[PET-OMat-S (machine-learned potential)] tetragonal FeMoV6 (No. 123), +0.8% (001) biaxial strain: V/N = 13.3 A^3/atom
[rev-vdW-DF2] rhombohedral S2Se2SnW (No. 160), at 1.5 GPa: V/N = 20.8 A^3/atom